Computed values

LAK with a full core hole on r2SCAN geometries gives an O atom (neighbours Ga at 1.82 Å (which has 4 O), Ga at 1.85 Å (4 O), In at 2.29 Å (5 O)) in amorphous InGaZnO4 of low density (5.24 g/cm³) (defect-free, quenched sample 3, 1 eV broadening, energy scale calibrated to ZnO's measured peak) (remark: not checked against measurements; a learned potential made the glass) an O K-edge absorption intensity at the top of peak 1 of 3 (as a cross section) of 0.89 Mb, a cross section at the 2nd of 3 maxima in the O K-edge NEXAFS of 0.99 Mb and a peak absorption cross section σ_peak at the oxygen K edge (3rd peak out of 3) of 0.38 Mb.